Q: What does PBE+U give for GdRhPdSi2 in P4/nmm?
A: The magnetic moment per atom is 1.4 μB per atom.

Q: What does DFT (PBEsol) give for SrFePbBi in I4/mmm, tetragonal?
A: The magnetic moment per atom is 0.0 μB per atom.

Task: estimate the r²SCAN+rVV10 result for MnFe2Co4Ni5 in Pmmm, orthorhombic (uniaxially strained by +1.2% along [001]).
Answer: magnetic moment per atom 1.6 μB per atom

Q: What does mBJ give for cuprous chromite in C2/m, monoclinic (+1% biaxial (001) strain at constant perpendicular cell length)?
A: The magnetic moment per atom is 0.0 μB per atom.

Q: What does PBE+U give for Fe2SiO5 in Cmc21?
A: The magnetic moment per atom is 0.0 μB per atom.

Q: What does PBEsol+U give for TiVO4 in Cmmm, orthorhombic (biaxially strained by +1.5% in the (100) plane)?
A: The magnetic moment per atom is 0.2 μB per atom.

Task: estimate the DFT (PBE) result for nickel in Fm-3m, cubic.
Answer: magnetic moment per atom 0.6 μB per atom
In experiments on it, the saturation moment per atom is 0.615 μB (fcc, ground state).

Task: estimate the r2SCAN meta-GGA result for Mo3Fe3AlGe in Pm, monoclinic.
Answer: magnetic moment per atom 0.9 μB per atom

Q: What does r2SCAN meta-GGA give for a 2D form of titanium tribromide (uniaxial Δa/a0 = +0.75%, with a the shortest lattice vector)?
A: The magnetic moment per atom is 0.2 μB per atom.

Task: estimate the r2SCAN meta-GGA result for iron carbide in Pnma, orthorhombic (biaxially strained by +1.5% in the (100) plane).
Answer: magnetic moment per atom 1.6 μB per atom
As measured, unstrained Fe3C (cementite, Pnma) has a saturation moment per atom of 1.2 μB (291 K, average per Fe atom at 18 C).

Task: estimate the optB88-vdW result for FeNiF4 in Cmmm, orthorhombic.
Answer: magnetic moment per atom 0.4 μB per atom

Q: What does optB86b-vdW+U give for MnHg2Te3 in Cm, monoclinic (applied [010]–[001] shear of +1.5%)?
A: The magnetic moment per atom is 0.0 μB per atom.

Q: What does DFT (PBE) give for Ca2FeMoBi4 in P-4m2, tetragonal (under 4.5 GPa pressure)?
A: The magnetic moment per atom is 0.3 μB per atom.

Q: What does DFT (PBEsol) give for Co3Cu3Al2 in Fmmm, orthorhombic?
A: The magnetic moment per atom is 0.3 μB per atom.

Q: What does HSE03 give for CsNdTi2O6 in P4/mmm?
A: The magnetic moment per atom is 0.3 μB per atom.

Q: What does DFT-LDA give for CrMoC2 in P4/mmm, tetragonal?
A: The magnetic moment per atom is 0.4 μB per atom.

Q: What does AM05 give for VCr2N3 in R32, rhombohedral (constrained to the VW2N3 lattice)?
A: The magnetic moment per atom is 0.2 μB per atom.

Task: estimate the PBE+D3(BJ) result for chromium(II) bromide in P-1, triclinic (biaxially strained by +1% in the (001) plane).
Answer: magnetic moment per atom 0.0 μB per atom

Task: estimate the DFT (PBEsol) result for fcc iron (remark: not the ground state).
Answer: magnetic moment per atom 0.4 μB per atom
As measured, Fe (fcc, Fm-3m) has a saturation moment per atom of 2.5 μB (film, metastable fcc, epitaxial, high-spin, lattice constant 3.65 A).

Q: What does DFT (PBEsol) give for AgCrS2 in R3m (spins alternating (10-10) planes)?
A: The magnetic moment per atom is 0.0 μB per atom.

Task: estimate the TPSS result for Cs6CoZnCl10 in I-42m (-2.4% uniaxial strain along [110]).
Answer: magnetic moment per atom 0.2 μB per atom

Task: estimate the DFT (PBE) result for K7VSb4 in Pmn21, orthorhombic.
Answer: magnetic moment per atom 0.0 μB per atom

Task: estimate the HSE06 hybrid DFT result for strontium iron niobate in P4/mmm, tetragonal (biaxially strained by +4.5% in the (110) plane).
Answer: magnetic moment per atom 0.5 μB per atom

Q: What does DFT (PBEsol) give for ordered NaMnP0.25As0.75 in P4mm, tetragonal?
A: The magnetic moment per atom is 0.0 μB per atom.